Computed values

PBEsol predicts that tetragonal TiVO4 [P-42_1m, No. 113] (under biaxial strain of +3% in the (100) plane) has a theoretical VBM–CBM gap of 0.00 eV.
r2SCAN+rVV10 predicts that WMoO6 [P4/mmm] (P4/mmm order with 67% unlike pairs) has a theoretical VBM–CBM gap of 0.49 eV.
PBEsol gives hexagonal Ce2Ru3Pt3B4 [P6/mmm, No. 191] (+1.5% uniaxial deformation along [0001], cell otherwise fixed) a theoretical VBM–CBM gap of 0.00 eV.
HSE06@PBE predicts that galena (PbS) [Fm-3m] (+3.6% shear strain between [001] and [110]) has a theoretical VBM–CBM gap of 0.61 eV. As measured, unstrained PbS (Fm-3m) has a band gap of 0.4 eV (298 K).